Calculated properties

compound  symmetry  theory  V/N [Å^3/atom]
NbTiSi  P6̄2m  HSE06  15.7
W2HfSi2C5  P3m1  PBEsol  12.3